First-principles data

Compound	Case	Method	Remark	Ga 1s binding energy shift in the initial-state approximation, relative to the Ga mean in the pristine film [eV]	Defect-induced initial-state shift in the Ga 1s binding energy of the same atom [eV]
amorphous InGaZnO4 of low density (5.24 g/cm³)	Ga atom (bonded to 4 O; 3.52 Å from the defect) at an O vacancy holding one H (charge +1; as H on metal; the missing O was bonded to 1 In, 1 Ga and 1 Zn; nearest metals Ga at 1.6 Å, Zn at 2.1 Å, In at 2.5 Å, Zn at 3.0 Å and In at 3.6 Å)	DFT (r2SCAN)	not checked against measurements; a learned potential made the glass; without the cell's charged background, about 0.2 eV higher per unit of positive charge; with the core hole its sign may differ	0.22	0.10